DFT results

Compound; Case; Functional; Remark; Result
elementary step C2H4* → CH2CH* + H* on C-covered Rh(111) with 4.0 preadsorbed C atoms per nm²; 1.01 nm² cell; harmonic transition-state theory on optB88-vdW//rev-vdW-DF2; the same calculation in rev-vdW-DF2 missed its lab check on clean surfaces' barriers; "log10 of the forward rate constant in s⁻¹ at 200 °C 6.2; log10 of the forward rate constant in s⁻¹ at 300 °C 7.3; log10 of the forward rate constant in s⁻¹ at 400 °C 8.0; log10 of the backward rate constant in site⁻¹ s⁻¹ at 300 °C and unit coverages 9.4"
AlCl* + * → Al* + Cl* on Ir(111), with * a surface site; -; harmonic transition-state theory on optB88-vdW//rev-vdW-DF2; the same calculation in rev-vdW-DF2 missed its lab check on barriers; "log10 of the forward rate constant in s⁻¹ at 200 °C -1.5; log10 of the forward rate constant in s⁻¹ at 300 °C 0.9; log10 of the forward rate constant in s⁻¹ at 400 °C 2.6; log10 of the backward rate constant in site⁻¹ s⁻¹ at 300 °C and unit coverages 11.1; log10 of the fraction of gas-phase collisions with the surface that lead to reaction at 300 °C 0.0"
MoOI4(ads) → MoOI3(ads) + I(ads) on the Mo(321) surface; -; harmonic transition-state theory on rev-vdW-DF2; this method missed its lab check on barriers; "log10 of the forward rate constant in s⁻¹ at 200 °C 7.3; log10 of the forward rate constant in s⁻¹ at 300 °C 8.2; log10 of the forward rate constant in s⁻¹ at 400 °C 8.8; log10 of the fraction of gas-phase collisions with the surface that lead to reaction at 300 °C 0.0"
the reaction RuO(CH2CHCH2)* → RuO* + CH2CHCH2* on Ru(0001); -; harmonic transition-state theory on optB88-vdW//rev-vdW-DF2; the same calculation in rev-vdW-DF2 missed its lab check on barriers; "log10 of the forward rate constant in s⁻¹ at 200 °C 5.3; log10 of the forward rate constant in s⁻¹ at 300 °C 6.6; log10 of the forward rate constant in s⁻¹ at 400 °C 7.5; log10 of the backward rate constant in site⁻¹ s⁻¹ at 300 °C and unit coverages 7.6"
the reaction PtCl2(CO)2* + SiI3* → PtCl(CO)2* + SiClI3* on Si-terminated PtSi(011) (axes b < a < c); -; harmonic transition-state theory on rev-vdW-DF2; "this method missed its lab check on barriers; a pose with a barely broken bond is lower; the path may rise further; only an estimate, as no saddle converged"; "log10 k_fwd (s⁻¹ per site, unit coverages) at 200 °C 9.4; log10 k_fwd (s⁻¹ per site, unit coverages) at 300 °C 10.0; log10 k_fwd (s⁻¹ per site, unit coverages) at 400 °C 10.5"
cleavage of hydrogen from surface-bound W(OH), with WO and H both staying adsorbed, on tetragonal WSi2(112) terminated by silicon; -; harmonic transition-state theory on r2SCAN+rVV10//rev-vdW-DF2; "the same calculation in rev-vdW-DF2 missed its lab check on barriers; the barrier may be too low, as DFT didn't follow the whole path"; "log10 of the forward rate constant in s⁻¹ at 200 °C -0.7; log10 of the forward rate constant in s⁻¹ at 300 °C 1.5; log10 of the forward rate constant in s⁻¹ at 400 °C 3.1; log10 of the backward rate constant in site⁻¹ s⁻¹ at 300 °C and unit coverages -2.2"
COOH* → CO* + OH* on the Al-terminated γ-TiAl (110) surface; -; harmonic transition-state theory on rev-vdW-DF2; this method missed its lab check on barriers; "log10 of the forward rate constant in s⁻¹ at 200 °C 12.8; log10 of the forward rate constant in s⁻¹ at 300 °C 12.8; log10 of the forward rate constant in s⁻¹ at 400 °C 12.9; log10 of the backward rate constant in site⁻¹ s⁻¹ at 300 °C and unit coverages -0.1"
the reaction cyclo[CH2CH2CH2CH2CH2]* → cyclo[CH2CH2CH2CH2CH]* + H* on Al/Rh-terminated RhAl(110); -; harmonic transition-state theory on RPBE//rev-vdW-DF2; the reactant is unbound in this method, so this means little; "log10 of the forward rate constant in s⁻¹ at 200 °C 2.9; log10 of the forward rate constant in s⁻¹ at 300 °C 4.7; log10 of the forward rate constant in s⁻¹ at 400 °C 5.9"
SiF2CH3* → CH3* + SiF2* on the Si-terminated C49-TiSi2(021) surface (a < c < b); -; harmonic transition-state theory on r2SCAN+rVV10//rev-vdW-DF2; the same calculation in rev-vdW-DF2 missed its lab check on barriers; "log10 of the forward rate constant in s⁻¹ at 200 °C -1.2; log10 of the forward rate constant in s⁻¹ at 300 °C 1.1; log10 of the forward rate constant in s⁻¹ at 400 °C 2.8; log10 of the backward rate constant in site⁻¹ s⁻¹ at 300 °C and unit coverages -0.7"
reaction SiH3N(C(CH3)(NCH3))(CH3)* → Me-amd* + SiH3* on Sc/Si-terminated ScSi(010) (axes c < a < b); Me-amd: N,N'-dimethylacetamidinate; harmonic transition-state theory on rev-vdW-DF2; "this method missed its lab check on barriers; it probably has a faster way to split"; "log10 of the forward rate constant in s⁻¹ at 200 °C 12.3; log10 of the forward rate constant in s⁻¹ at 300 °C 12.6; log10 of the forward rate constant in s⁻¹ at 400 °C 12.8; log10 of the fraction of gas-phase collisions with the surface that lead to reaction at 300 °C 0.0"
CH3CC(ads) → CH2CC(ads) + H(ads) on hexagonal MoSi2(10-11) (Si termination); -; harmonic transition-state theory on r2SCAN+rVV10//rev-vdW-DF2; the same calculation in rev-vdW-DF2 missed its lab check on barriers; "log10 of the forward rate constant in s⁻¹ at 200 °C -1.0; log10 of the forward rate constant in s⁻¹ at 300 °C 1.5; log10 of the forward rate constant in s⁻¹ at 400 °C 3.2; log10 of the backward rate constant in site⁻¹ s⁻¹ at 300 °C and unit coverages 6.3"
Langmuir–Hinshelwood step Al(CH3CH(CH2)CH3)2* + TaF5* → Al(CH3CH(CH2)CH3)2F* + TaF4* on the Al-terminated Al3Ta(110) slab; -; harmonic transition-state theory on RPBE//rev-vdW-DF2; -; "log10 k_fwd (s⁻¹ per site, unit coverages) at 200 °C 11.9; log10 k_fwd (s⁻¹ per site, unit coverages) at 300 °C 12.0; log10 k_fwd (s⁻¹ per site, unit coverages) at 400 °C 12.1; log10 of the backward rate constant in site⁻¹ s⁻¹ at 300 °C and unit coverages 4.3"